H2 adsorbed on Al/Cu-terminated η2-CuAl(001) (axes b < c < a) | optB88-vdW//rev-vdW-DF2 (remark: the same calculation in rev-vdW-DF2 missed its lab check) | adsorption energy ΔE_ads (exothermic negative) -0.06 eV
CoCp2 adsorbed on Co/Si-terminated CoSi(100) precovered with 5.1 CH3 per nm², slab cell with a surface area of 1.56 nm² | optB88-vdW//rev-vdW-DF2 (remark: the same calculation in rev-vdW-DF2 missed its lab check on clean surfaces) | adsorption energy ΔE_ads (exothermic negative) -1.02 eV | adsorption energy difference from the bare surface (positive if weaker) 0.38 eV
H2 on N(CH3)2/Mo(321) at a precoverage of 3.6 N(CH3)2/nm², slab cell with a surface area of 1.11 nm² | rev-vdW-DF2 (remark: this method missed its lab check on clean surfaces; an adsorbed state may be short-lived; it may split as it lands) | adsorption energy ΔE_ads (exothermic negative) -0.33 eV | adsorption energy difference from the bare surface (positive if weaker) 0.12 eV
Ru(CH2CHCHCH2)(CO)3 adsorbed on Ru(0001) precovered with 10.1 O per nm², 1.59 nm² cell | r2SCAN+rVV10//rev-vdW-DF2 (remark: the same calculation in rev-vdW-DF2 missed its lab check on clean surfaces; a ligand is bound by another atom than usual) | adsorption energy ΔE_ads (exothermic negative) -2.22 eV | adsorption energy difference from the bare surface (positive if weaker) 2.66 eV
HCOOH on GaN(0001) with 75% of top Ga sites capped by OH and 25% by H2O, coverage 0.95 × 10¹⁴ cm⁻², molecular state | HSE06-D3//r2SCAN+rVV10 (remark: not checked against measurements; the slab has an unscreened polarization field; the surface is metastable, as it has a lower form) | adsorbate binding energy Eb (more negative = stronger binding) -0.80 eV
BMe3 adsorbed on Si(111), with one H on each top Si atom, coverage 0.87 per nm², intact | r2SCAN+rVV10 (remark: not checked against measurements) | adsorbate binding energy Eb (more negative = stronger binding) -0.25 eV
Al(N(CH3)2)3 adsorbed on Al-terminated D023-ZrAl3(110) | optB88-vdW//rev-vdW-DF2 (remark: the same calculation in rev-vdW-DF2 missed its lab check) | adsorption energy ΔE_ads (exothermic negative) -2.92 eV | ΔEf [Al(s), CH4(g), NH3(g), H2(g) reference] 1.71 eV
Ir(CH2CHCH2)3 adsorbed on the Ir(100) surface | rev-vdW-DF2 (remark: this method missed its lab check) | adsorption energy ΔE_ads (exothermic negative) -1.79 eV | formation energy referenced to solid Ir and gas-phase CH4 and H2 8.97 eV
ScCp2Cl adsorbed on Al/Sc-terminated Al3Sc(111) precovered with 10.3 Sc per nm², 2.03 nm² cell | optB88-vdW//rev-vdW-DF2 (remark: the same calculation in rev-vdW-DF2 missed its lab check on clean surfaces; the program warned about an electronic state; an adsorbed state may be short-lived; it may split as it lands) | adsorption energy ΔE_ads (exothermic negative) -3.41 eV
C2H4/(2×1)-O/W(110) with half a monolayer of threefold-site O, coverage 0.88 × 10¹⁴ cm⁻², molecular state | r2SCAN+rVV10 (remark: not checked against measurements) | adsorbate binding energy Eb (more negative = stronger binding) -1.48 eV
H2O2 on hydroxylated β-Ga2O3(010) with 5.8 nm⁻² terminal and 5.8 nm⁻² bridging OH, coverage 0.73 × 10¹⁴ cm⁻², molecular state | RPBE-D3//r2SCAN+rVV10 (remark: not checked against measurements) | adsorbate binding energy Eb (more negative = stronger binding) -0.89 eV
MoOI3 adsorbed on Si-terminated Mo5Si3(110) | optB88-vdW//rev-vdW-DF2 (remark: the same calculation in rev-vdW-DF2 missed its lab check) | adsorption energy ΔE_ads (exothermic negative) -3.96 eV | ΔEf [Mo(s), HI(g), H2O(g), H2(g) reference] -5.03 eV
Al(CH2CHCH2)I2 adsorbed on Al-terminated Ni2Al3(10-11) | rev-vdW-DF2 (remark: this method missed its lab check) | adsorption energy ΔE_ads (exothermic negative) -3.30 eV | ΔEf [Al(s), CH4(g), HI(g), H2(g) reference] -1.84 eV
Ni(Me-amd)2 adsorbed on Ni/Si-terminated NiSi(111) precovered with 5.2 Cl per nm², 1.54 nm² cell, Me-amd: N,N'-dimethylacetamidinate | RPBE//rev-vdW-DF2 (remark: the same calculation in rev-vdW-DF2 missed its lab check on clean surfaces; the layer rearranges into a higher form than its reference, and a lower one may exist; the search may have missed a lower arrangement of the layer) | adsorption energy ΔE_ads (exothermic negative) -0.53 eV | adsorption energy difference from the bare surface (positive if weaker) 1.82 eV
Al(N(CH3)2)2Cl adsorbed on Al-terminated NiAl(100) | r2SCAN+rVV10//rev-vdW-DF2 (remark: the same calculation in rev-vdW-DF2 missed its lab check) | adsorption energy ΔE_ads (exothermic negative) -3.81 eV | formation energy relative to Al(s), CH4(g), NH3(g), HCl(g) and H2(g) -1.18 eV
Ti(N(CH3)2)2Cl2 adsorbed on Al-terminated Al3Ti(110) precovered with 17.1 Al per nm², slab cell with a surface area of 1.4 nm² | r2SCAN+rVV10//rev-vdW-DF2 (remark: the same calculation in rev-vdW-DF2 missed its lab check on clean surfaces) | adsorption energy ΔE_ads (exothermic negative) -0.79 eV | adsorption energy difference from the bare surface (positive if weaker) 1.52 eV
SiH3Cl adsorbed on Si-terminated tetragonal WSi2(112) precovered with 16.9 F per nm², 1.24 nm² cell | r2SCAN+rVV10//rev-vdW-DF2 (remark: the same calculation in rev-vdW-DF2 missed its lab check on clean surfaces; the surface itself rearranges; the layer has a lower arrangement that the search missed; may include a further rebuilding of the surface) | adsorption energy ΔE_ads (exothermic negative) -0.30 eV | adsorption energy difference from the bare surface (positive if weaker) 0.05 eV
GeH4/Ge(100)-(2×1)-H (one H bonded to each dimer atom), coverage 0.78 × 10¹⁴ cm⁻², molecular state | rev-vdW-DF2//r2SCAN+rVV10 (remark: not checked against measurements) | adsorbate binding energy Eb (more negative = stronger binding) -0.19 eV
CF2 adsorbed on bare tetragonal SrTiO3(001), SrO-ended, coverage 0.83 per nm², intact | rev-vdW-DF2//r2SCAN+rVV10 (remark: not checked against measurements; partly dissociated, with a bond stretched by over 18%; the real surface's reconstruction is left out; at best metastable, as a reacted form is lower in r2SCAN+rVV10) | adsorbate binding energy Eb (more negative = stronger binding) -2.87 eV
Si2H6 on Si-terminated NbSi2(10-12) with 13.7 preadsorbed Si atoms per nm², slab cell with a surface area of 1.53 nm² | RPBE//rev-vdW-DF2 (remark: the same calculation in rev-vdW-DF2 missed its lab check on clean surfaces; the layer has a lower arrangement that the search missed) | adsorption energy ΔE_ads (exothermic negative) 0.28 eV
OH on the fluorinated (001) surface of monoclinic ZrO2 carrying 7.5 bridging F atoms per nm², coverage 0.93 × 10¹⁴ cm⁻², molecular state | ωB97M-V//r2SCAN+rVV10 (remark: not checked against measurements) | adsorbate binding energy Eb (more negative = stronger binding) -0.97 eV
Co(CO)3(NO) adsorbed on Si-terminated CoSi2(111) precovered with 5.4 Co per nm², 1.12 nm² cell | rev-vdW-DF2 (remark: this method missed its lab check on clean surfaces; an adsorbed state may be short-lived; it may split as it lands) | adsorption energy ΔE_ads (exothermic negative) -2.79 eV
CH3C(CH2)CH3(ads) on θ-CuAl2(001) (Al-term., 8.2 N/nm² preadsorbed), slab cell with a surface area of 1.46 nm² | RPBE//rev-vdW-DF2 (remark: the same calculation in rev-vdW-DF2 missed its lab check on clean surfaces; the surface itself rearranges; the layer rearranges into a higher form than its reference, and a lower one may exist; the layer has a lower arrangement that the search missed; the search may have missed a lower arrangement of the layer; may include a further rebuilding of the surface) | adsorption energy ΔE_ads (exothermic negative) -0.26 eV | adsorption energy difference from the bare surface (positive if weaker) -0.15 eV
O2 adsorbate on β-phase Si3N4(0001) with 6.0 Si-H and 6.0 NH nm⁻², coverage 0.67 × 10¹⁴ cm⁻², molecular state | ωB97M-V//r2SCAN+rVV10 (remark: not checked against measurements; at best metastable, as a reacted form is lower in r2SCAN+rVV10; a bond of the surface opens) | adsorbate binding energy Eb (more negative = stronger binding) -1.93 eV